DFT results

* dimerized Si(100) slab (2×1 reconstruction, one terminal H per dimer atom), band of the umbrella of CH3 bonded to Si (3 modes per cell) at the reacting site after the step Si-H* + SiMe3(NMe2) → Si-SiMe3* + HNMe2, simulation cell of 1.2 nm²: rev-vdW-DF2 (remark: the product may have lower forms) intensity-weighted band center in the harmonic approximation 1227 cm-1
* bare Ir(111) surface, surface Ir atom (bonded to 9 Ir, and to C of the adsorbate; 0.1 Å above the adsorbate-free surface's top heavy atom) beside intact adsorbed CoCp(CO)2, surface concentration Γ = 0.98 nm⁻²: r2SCAN on r2SCAN+rVV10 geometries (remark: partly dissociated, with a bond stretched by over 18%; at best metastable, as a reacted form is lower) ground-state Bader charge of Ir 0.03 e, net Bader charge of the core-ionized iridium atom, core-hole charge included -0.13 e